Simulation summary

We ran DFT (PBE) on rhombohedral NdLa (R3̄m, No. 166) (+1.5% biaxial (0001) strain at constant perpendicular cell length) and found that its mean distance to the closest neighbouring atom is 3.715 Å, its minimum first-shell coordination distance d_min of La is 3.715 Å and its longest La bond length in the first coordination shell is 3.737 Å.
We ran DFT (PBEsol) on cubic Ru₂CoNi (Fm3̄m, No. 225) (P = 6 GPa) and found that its spin polarization around the Fermi energy is -44.04 % and its largest atomic spin magnetic moment is 1.524 Bohr magnetons.